## hafnia (HfO2) in #29, fluorine–yttrium complex (F_O–Y_Hf), charge +1, spin 1/2, on the O site with 3 Hf at a mean 2.10 Å, about C1 symmetry, nucleus: O with 2 Hf at 2.12 to 2.17 Å, 1 Y at 2.36 Å and 1 O at 2.39 Å, with the most spin
HSE06 results
remark: the electron may be partly the host's own
principal component of A(¹⁷O) with the smallest absolute value: 53.9 MHz
¹⁷O HFC principal value A_ii (second largest in magnitude): 55.2 MHz
largest-magnitude principal value of the ¹⁷O hyperfine tensor: -260 MHz
core spin-polarisation contribution to A_iso(¹⁷O): 89.6 MHz

## monoclinic ZrO2 in P21/c, Tc on Zr's site, charge +1, spin 1, about C1 symmetry, nucleus: O with 1 Tc at 2.05 Å and 3 Zr at 2.18 to 2.31 Å, 2.05 Å from the atom with the most spin
HSE06 results
principal component of A(¹⁷O) with the smallest absolute value: -1.40 MHz
¹⁷O HFC principal value A_ii (second largest in magnitude): 5.20 MHz
largest-magnitude principal value of the ¹⁷O hyperfine tensor: -8.28 MHz
core spin-polarisation contribution to A_iso(¹⁷O): 1.62 MHz